Simulation summary

Task: estimate the r2SCAN meta-GGA result for an added carbon atom in amorphous Ru$_{70}$Ta$_{30}$ (in one cell, at the most stable site, with nearby atoms Ru 2.07, Ru 2.09, Ru 2.14, Ru 2.19, Ta 2.31, Ta 2.35, Ta 2.43 Å away, without zero-point energy) (remark: not checked against measurements; a learned potential made the glass).
Answer: solution energy at the most stable site per atom, relative to diamond 0.09 eV